Computed values

crystal	system	theory	remark	result
amorphous Ga2O3 (a-Ga2O3)	O atom (neighbours Ga at 1.82 Å (which has 4 O), Ga at 1.87 Å (5 O), Ga at 1.94 Å (5 O); 3.14 Å from the defect) at an O vacancy (charge +2; the missing O was bonded to 3 Ga; nearest metals Ga at 1.8 Å, Ga at 2.2 Å, Ga at 2.4 Å, Ga at 2.4 Å and Ga at 3.2 Å)	r2SCAN ΔSCF	not checked against measurements; a learned potential made the glass; includes a lasting rearrangement of the glass; without the cell's charged background, about 0.2 eV higher per unit of positive charge	core-level O 1s binding-energy shift (relative to its element's mean in the defect-free film) 0.32 eV
amorphous In2O3 (a-In2O3)	O atom (neighbours In at 2.09 Å (which has 5 O), In at 2.13 Å (6 O), In at 2.13 Å (5 O), In at 2.58 Å (6 O); 2.78 Å from the defect) at an O vacancy holding two H (charge 0; as two H on metals; the missing O was bonded to 4 In; nearest metals In at 2.0 Å, In at 2.2 Å, In at 2.3 Å, In at 2.6 Å and In at 3.7 Å)	LAK ΔSCF on r2SCAN geometries	not checked against measurements; a learned potential made the glass	core-level O 1s binding-energy shift (relative to its element's mean in the defect-free film) 0.00 eV
InGaZnO4 quenched into the amorphous state at 3 K ps⁻¹	O atom (neighbours Ga at 1.84 Å (which has 4 O), Ga at 1.88 Å (4 O), In at 2.09 Å (6 O)), melt-quench model no. 7, without defects	r2SCAN ΔSCF	not checked against measurements; a learned potential made the glass	core-level O 1s binding-energy shift (relative to its element's mean in the defect-free film) 0.22 eV
TiN(001)/amorphous HfO2/TiN(001)	O atom (bonded to 1 Al at 1.86 Å and 2 Hf at 2.02 to 2.14 Å; bonded to the added Al; 2.1 Å into the amorphous HfO2 from the electrode's outer plane) at Al on Ti's site (0.3 Å outside the electrode's outer plane) in a stack	r2SCAN ΔSCF	atoms' shifts narrowly missed their lab check; one small model of the interface; the stack has a lower, rebuilt form; the shift's zero is unsure by a few tenths of an eV	core-level O 1s binding-energy shift (relative to the mean line 3 to 5.5 Å from the metal in the amorphous HfO2 without the defect) -0.26 eV